First-principles data

* PbSnSTe (Cm, No. 8), (010) slab, thickness t = 6.4 Å: LDA E_vac − E_CBM 4.10 eV
* SrCaMgAsSb (Cmc2₁, No. 36), (100) slab, thickness t = 6.7 Å: HSE06 E_vac − E_CBM 3.22 eV
* ZrBrCl (R3m), sheet, 3 layers: HSE06+D3(BJ) (remark: doubtful) E_vac − E_CBM 3.64 eV
* Ge₂SnF₈, neutral F vacancy (site 1 of 3) in a sheet, calculated in a cell of 33 atoms: r2SCAN (remark: doubtful) E_vac − E_CBM 4.98 eV
* SrIn₂I₄ (C2/m, No. 12), (100) slab, thickness t = 18.2 Å: r2SCAN E_vac − E_CBM 3.11 eV
* Ga₂AsBi (I-42d, No. 122), (110) slab, thickness t = 14.9 Å: PBEsol E_vac − E_CBM 4.16 eV
* anatase hafnium oxide, (110) slab, thickness t = 4.2 Å: PBEsol E_vac − E_CBM 2.47 eV [experiment: HfO2 (phase not stated): electron affinity 2.5 eV]
* MgSn₂As₂, (11-20)-oriented film, thickness t ≈ 8 Å (ordered-cell indices), Pb substitution at the outermost Sn sites: BEEF-vdW E_vac − E_CBM 4.50 eV
* ZrTi₂GeO₈ (Cmm2, No. 35), (100) slab, thickness t = 9.7 Å: HSE06 E_vac − E_CBM 5.53 eV
* Rb₂LiAlF₆ (P-3m1, No. 164), (11-20) slab, thickness t = 5.9 Å: r2SCAN E_vac − E_CBM 0.90 eV
* LaCoC₂ (Amm2, No. 38), (110) slab, thickness t = 11.8 Å: PBEsol E_vac − E_CBM 3.04 eV
* low-temperature orthorhombic sodium cyanide (Pmmn, No. 59), (001) slab, thickness t = 14.6 Å: LDA E_vac − E_CBM 3.04 eV
* Pb₃SnS₄ (P2₁/m, No. 11), (010) slab, thickness t = 10.3 Å: HSEsol E_vac − E_CBM 3.54 eV
* RbAuBr4 (P21/c), (001) surface, 17.5 Å film: PBEsol E_vac − E_CBM 5.23 eV
* In₂MnNiO₆ (P2₁/c, No. 14), (010) slab, thickness t = 5.3 Å: r²SCAN+rVV10 E_vac − E_CBM 4.96 eV
* KMnF3 (P21/m), (100) surface, 8.8 Å film: PBEsol (remark: not the ground state) E_vac − E_CBM 2.44 eV
* ordered Mg₀.₅Cd₀.₂₅Zn₀.₂₅Se (I-42m, No. 121), (100) slab, thickness t = 5.9 Å: HISS E_vac − E_CBM 4.95 eV
* CaZnP (C2/m, No. 12), (110) slab, thickness t = 3.7 Å: BEEF-vdW E_vac − E_CBM 3.58 eV
* CsTlO₂ (R-3m, No. 166), (11-20) slab, thickness t = 7.1 Å: WC E_vac − E_CBM 2.42 eV
* Pb₄SnSe₄Te (Cm, No. 8), (010) slab, thickness t = 8.7 Å: LDA E_vac − E_CBM 3.91 eV
* Y2VAsO8 (I-4m2), (100) surface, 3.5 Å film: EV93 E_vac − E_CBM 2.84 eV
* K₂SCl₄Br₂ (I4/m, No. 87), (101) slab, thickness t = 22.7 Å: HSEsol E_vac − E_CBM 4.08 eV
* CsCdAs (P4/nmm, No. 129), (100) slab, thickness t = 13.8 Å: PBEsol E_vac − E_CBM 2.54 eV
* La2Se3 (R-3c), (0001) surface, 9.8 Å film: PBEsol E_vac − E_CBM 4.51 eV